First-principles data

[harmonic transition-state theory on optB88-vdW//rev-vdW-DF2] the reaction Si2H6* → SiH3SiH2* + H* on Si-terminated NbSi2(10-12) precovered with 7.8 CH3 per nm², 1.53 nm² cell (remark: the same calculation in rev-vdW-DF2 missed its lab check on clean surfaces' barriers; the surface itself rearranges; an adsorbed state may be short-lived; it may split as it lands; the layer rearranges into a higher form than its reference, and a lower one may exist; may include a further rebuilding of the surface; only an estimate, as no saddle converged): log10 of the forward rate constant in s⁻¹ (200 °C) = 6.4, log10 of the forward rate constant in s⁻¹ (300 °C) = 7.1, log10 of the forward rate constant in s⁻¹ (400 °C) = 7.6
[harmonic transition-state theory on rev-vdW-DF2] elementary step CH3OH* → CH3O* + H* on F-covered Ru(0001) with 11.8 preadsorbed F atoms per nm², cell cross-section 1.02 nm^2 (remark: this method missed its lab check on clean surfaces' barriers; the barrier may be too high, as the path starts above the reactants' lowest state): log10 of the forward rate constant in s⁻¹ (200 °C) = -5.9, log10 of the forward rate constant in s⁻¹ (300 °C) = -2.5, log10 of the forward rate constant in s⁻¹ (400 °C) = 0.0, log10 of the backward rate constant in s⁻¹ (300 °C, per site at unit coverages) = 4.7, log10 of the reaction probability per collision from the gas (300 °C, if the layer doesn't block it) = -7.6
[harmonic transition-state theory on optB88-vdW//rev-vdW-DF2] reaction Sc(Me-amd)Cp2* → Sc(cyclo[CCHCHCHCH])(Me-amd)(Cp)* + H* on Al/Sc-terminated Al3Sc(111) precovered with 3.4 C2H5 per nm², 2.03 nm² cell, Me-amd: N,N'-dimethylacetamidinate (remark: the same calculation in rev-vdW-DF2 missed its lab check on clean surfaces' barriers; may be too fast, as any rise to the separated fragments isn't counted): log10 of the forward rate constant in s⁻¹ (200 °C) = 0.6, log10 of the forward rate constant in s⁻¹ (300 °C) = 3.0, log10 of the forward rate constant in s⁻¹ (400 °C) = 4.6, log10 of the reaction probability per collision from the gas (300 °C, if the layer doesn't block it) = -7.3
[harmonic transition-state theory on optB88-vdW//rev-vdW-DF2] the reaction Al(CH3)3F* + MoF5* → Al(CH3)2F* + Mo(CH3)F5* on Mo(111) (remark: the same calculation in rev-vdW-DF2 missed its lab check on barriers; only an estimate, as no saddle converged; further bonds break past the saddle): log10 of the forward rate constant in s⁻¹ (200 °C, per site at unit coverages) = -4.4, log10 of the forward rate constant in s⁻¹ (300 °C, per site at unit coverages) = -1.2, log10 of the forward rate constant in s⁻¹ (400 °C, per site at unit coverages) = 1.0, log10 of the backward rate constant in s⁻¹ (300 °C, per site at unit coverages) = -5.5
[harmonic transition-state theory on r2SCAN+rVV10//rev-vdW-DF2] opening of the adsorbed cyclo[CCHCHCHCH] ring into CHCHCHCHC* on Si-terminated Mo5Si3(110) (remark: the same calculation in rev-vdW-DF2 missed its lab check on barriers): log10 of the forward rate constant in s⁻¹ (200 °C) = 1.3, log10 of the forward rate constant in s⁻¹ (300 °C) = 3.3, log10 of the forward rate constant in s⁻¹ (400 °C) = 4.7, log10 of the backward rate constant in s⁻¹ (300 °C) = 3.8
[harmonic transition-state theory on rev-vdW-DF2] CH3OH* → CH3* + OH* on Ir(100) (remark: this method missed its lab check on barriers): log10 of the forward rate constant in s⁻¹ (200 °C) = -2.2, log10 of the forward rate constant in s⁻¹ (300 °C) = 0.6, log10 of the forward rate constant in s⁻¹ (400 °C) = 2.5, log10 of the backward rate constant in s⁻¹ (300 °C, per site at unit coverages) = -5.4, log10 of the reaction probability per collision from the gas (300 °C) = -9.5
[harmonic transition-state theory on r2SCAN+rVV10//rev-vdW-DF2] (CH3)2NNH2* dissociating to N(CH3)2* + NH2* on Rh(111) carrying 1.9 preadsorbed (EtCp) per square nanometre, cell cross-section 1.57 nm^2 (remark: the same calculation in rev-vdW-DF2 missed its lab check on clean surfaces' barriers; the slab's lower magnetic state isn't used; may be too fast, as any rise to the separated fragments isn't counted): log10 of the forward rate constant in s⁻¹ (200 °C) = 9.7, log10 of the forward rate constant in s⁻¹ (300 °C) = 10.3, log10 of the forward rate constant in s⁻¹ (400 °C) = 10.7
[harmonic transition-state theory on RPBE//rev-vdW-DF2] reaction SiH3CH3* → SiH2CH3* + H* on Si-terminated tetragonal MoSi2(112) precovered with 3.6 (Cp) per nm², cell cross-section 1.65 nm^2 (remark: the layer rearranges into a higher form than its reference, and a lower one may exist; the search may have missed a lower arrangement of the layer; the reactant is unbound in this method, so this means little): log10 of the forward rate constant in s⁻¹ (200 °C) = -5.7, log10 of the forward rate constant in s⁻¹ (300 °C) = -2.7, log10 of the forward rate constant in s⁻¹ (400 °C) = -0.7
[harmonic transition-state theory on rev-vdW-DF2] the reaction Si2Cl6* → SiCl2SiCl3* + Cl* on Si-terminated CoSi2(111) precovered with 1.3 iPr-amd per nm², 1.49 nm² cell, iPr-amd: N,N'-diisopropylacetamidinate (remark: this method missed its lab check on clean surfaces' barriers; may be too fast, as any rise to the separated fragments isn't counted): log10 of the forward rate constant in s⁻¹ (200 °C) = 5.8, log10 of the forward rate constant in s⁻¹ (300 °C) = 7.0, log10 of the forward rate constant in s⁻¹ (400 °C) = 7.7, log10 of the reaction probability per collision from the gas (300 °C, if the layer doesn't block it) = -5.9
[harmonic transition-state theory on r2SCAN+rVV10//rev-vdW-DF2] reaction Ti(CH3)Cl3* → TiCl3* + CH3* on Si-terminated C54-TiSi2(111) precovered with 8.8 CH3 per nm², cell cross-section 1.36 nm^2 (remark: the same calculation in rev-vdW-DF2 missed its lab check on clean surfaces' barriers; the surface itself rearranges; an adsorbed state may be short-lived; it may split as it lands; the layer rearranges into a higher form than its reference, and a lower one may exist; may include a further rebuilding of the surface; only an estimate, as no saddle converged; may be too fast, as any rise to the separated fragments isn't counted): log10 of the forward rate constant in s⁻¹ (200 °C) = -11.7, log10 of the forward rate constant in s⁻¹ (300 °C) = -7.7, log10 of the forward rate constant in s⁻¹ (400 °C) = -5.0
[harmonic transition-state theory on optB88-vdW//rev-vdW-DF2] reaction Hf(CH3O)(MeCp)2(CH3)(NH2)* + H* → Hf(CH3O)(MeCp)2(NH2)* + CH4* on Hf/N-terminated HfN(100) (remark: the same calculation in rev-vdW-DF2 missed its lab check on barriers; a lower path, on which other bonds change too, may exist; further bonds break past the saddle): log10 of the forward rate constant in s⁻¹ (200 °C, per site at unit coverages) = -8.8, log10 of the forward rate constant in s⁻¹ (300 °C, per site at unit coverages) = -5.0, log10 of the forward rate constant in s⁻¹ (400 °C, per site at unit coverages) = -2.3, log10 of the backward rate constant in s⁻¹ (300 °C, per site at unit coverages) = -11.7
[harmonic transition-state theory on RPBE//rev-vdW-DF2] decomposition of N2* to 2 N* on Al-terminated Ni2Al3(10-11): log10 of the forward rate constant in s⁻¹ (200 °C) = 1.8, log10 of the forward rate constant in s⁻¹ (300 °C) = 3.8, log10 of the forward rate constant in s⁻¹ (400 °C) = 5.2, log10 of the backward rate constant in s⁻¹ (300 °C, per site at unit coverages) = -22.1, log10 of the reaction probability per collision from the gas (300 °C) = -9.7
[harmonic transition-state theory on r2SCAN+rVV10//rev-vdW-DF2] reaction Ni(CH2CHCH2)(Cp)* → Ni(CH2CHCH)(Cp)* + H* on Ni-terminated δ-Ni2Si(100) (axes b < a < c) precovered with 3.8 Cl per nm², cell cross-section 1.05 nm^2 (remark: the same calculation in rev-vdW-DF2 missed its lab check on clean surfaces' barriers; the layer rearranges into a higher form than its reference, and a lower one may exist; the barrier may be too high, as the path starts above the reactants' lowest state; may be too fast, as any rise to the separated fragments isn't counted): log10 of the forward rate constant in s⁻¹ (200 °C) = 8.7, log10 of the forward rate constant in s⁻¹ (300 °C) = 9.6, log10 of the forward rate constant in s⁻¹ (400 °C) = 10.3
[harmonic transition-state theory on RPBE//rev-vdW-DF2] elementary step AlI2* + NiCl2* → AlClI2* + NiCl* on Al-terminated NiAl(100) (remark: an adsorbate has partly split): log10 of the forward rate constant in s⁻¹ (200 °C, per site at unit coverages) = 6.6, log10 of the forward rate constant in s⁻¹ (300 °C, per site at unit coverages) = 7.7, log10 of the forward rate constant in s⁻¹ (400 °C, per site at unit coverages) = 8.4
[harmonic transition-state theory on RPBE//rev-vdW-DF2] reaction TiCl4* + H* → TiCl3* + HCl* on Al-terminated γ-TiAl(110) precovered with 8.8 H per nm², cell cross-section 1.37 nm^2 (remark: the barrier may be too high, as the path starts above the reactants' lowest state; the layer rearranges into a higher form than its reference, and a lower one may exist; only an estimate, as no saddle converged; may be too fast, as any rise to the separated fragments isn't counted): log10 of the forward rate constant in s⁻¹ (200 °C, per site at unit coverages) = -12.5, log10 of the forward rate constant in s⁻¹ (300 °C, per site at unit coverages) = -7.8, log10 of the forward rate constant in s⁻¹ (400 °C, per site at unit coverages) = -4.5
[harmonic transition-state theory on optB88-vdW//rev-vdW-DF2] CH3N(C)CH2CNCH* dissociation to CH3N(C)CH2CNC* + H* at the (0001) surface of cobalt (remark: the same calculation in rev-vdW-DF2 missed its lab check on barriers): log10 of the forward rate constant in s⁻¹ (200 °C) = 11.2, log10 of the forward rate constant in s⁻¹ (300 °C) = 11.6, log10 of the forward rate constant in s⁻¹ (400 °C) = 11.8, log10 of the backward rate constant in s⁻¹ (300 °C, per site at unit coverages) = 8.7
[harmonic transition-state theory on RPBE//rev-vdW-DF2] the reaction Al(CH3CH(CH2)CH3)3I* → Al(CH3CH(CH2)CH3)3* + I* on Al-terminated D023-ZrAl3(110) (remark: an adsorbate has partly split; a reactant or product has no intact minimum): log10 of the forward rate constant in s⁻¹ (200 °C) = 4.4, log10 of the forward rate constant in s⁻¹ (300 °C) = 5.7, log10 of the forward rate constant in s⁻¹ (400 °C) = 6.7
[harmonic transition-state theory on r2SCAN+rVV10//rev-vdW-DF2] H transfer from adsorbed CH3CHCH to the Ni/Si-terminated NiSi(010) surface (unit cell with b < a < c) to give CH3CCH* and H* (remark: the same calculation in rev-vdW-DF2 missed its lab check on barriers): log10 of the forward rate constant in s⁻¹ (200 °C) = 6.6, log10 of the forward rate constant in s⁻¹ (300 °C) = 7.7, log10 of the forward rate constant in s⁻¹ (400 °C) = 8.5, log10 of the backward rate constant in s⁻¹ (300 °C, per site at unit coverages) = 4.9
[harmonic transition-state theory on rev-vdW-DF2] reaction CuI* + H* → Cu* + HI* on Al-terminated θ-CuAl2(001) precovered with 19.2 H per nm², cell cross-section 1.46 nm^2 (remark: this method missed its lab check on clean surfaces' barriers; the layer rearranges into a higher form than its reference, and a lower one may exist; the path's real top is probably higher; only an estimate, as no saddle converged): log10 of the forward rate constant in s⁻¹ (200 °C, per site at unit coverages) = -6.2, log10 of the forward rate constant in s⁻¹ (300 °C, per site at unit coverages) = -2.9, log10 of the forward rate constant in s⁻¹ (400 °C, per site at unit coverages) = -0.6
[harmonic transition-state theory on RPBE//rev-vdW-DF2] dissociation of adsorbed ZnF into adsorbed Zn and F on Pt(111): log10 of the forward rate constant in s⁻¹ (200 °C) = -3.8, log10 of the forward rate constant in s⁻¹ (300 °C) = -1.1, log10 of the forward rate constant in s⁻¹ (400 °C) = 0.8, log10 of the backward rate constant in s⁻¹ (300 °C, per site at unit coverages) = 11.8
[harmonic transition-state theory on rev-vdW-DF2] surface step AlH2(N(CH3)2)* → AlH(N(CH3)2)* + H* on the Al/Ru-terminated RuAl(110) surface (remark: this method missed its lab check on barriers): log10 of the forward rate constant in s⁻¹ (200 °C) = 12.4, log10 of the forward rate constant in s⁻¹ (300 °C) = 12.5, log10 of the forward rate constant in s⁻¹ (400 °C) = 12.7, log10 of the reaction probability per collision from the gas (300 °C) = 0.0